Calculated properties

Sr3TiO5 (P4/mmm) (start: r²SCAN) was studied in G0W0@r²SCAN, where its least direct gap by G0W0 from r2SCAN equals 4.37 eV and its excess of the least direct gap over the band gap by G0W0 from r2SCAN equals 0.09 eV.